{"compound": "Sc2AgAu3", "space_group": "P4mm", "method": "r²SCAN", "DOS(EF) [per eV per atom]": 0.32}